Calculated properties

optB86b-vdW predicts that an antiparallel bilayer of H-WTe2 on PtS2 midway between AbC AcA and AbC BaB stacking (sites lettered from the bottom, anions in capitals, strained to a common lattice) (remark: not checked against measurements; sensitive to the choice of valence shells) has an energy relative to AbC AcA stacking of 37.20 meV per unit cell and a vdW gap d_vdW (atomic plane to atomic plane) of 3.249 angstrom.